Simulation summary

Calculations on an O atom (neighbours In at 2.16 Å (which has 6 O), In at 2.18 Å (6 O), In at 2.19 Å (6 O); 3.76 Å from the defect) at an O vacancy (charge 0; the missing O was bonded to 2 Ga and 1 Zn; nearest metals Zn at 1.4 Å, Ga at 1.6 Å, Ga at 2.6 Å, Ga at 3.2 Å and Zn at 3.5 Å) in non-crystalline InGaZnO4 formed by cooling at 3 kelvin per picosecond with r2SCAN (remark: such values missed their lab check; a learned potential made the glass; the sign means little, as η is near 1) yield a ¹⁷O quadrupole coupling constant (C_Q) of 3.50 MHz and an EFG tensor asymmetry of 0.92.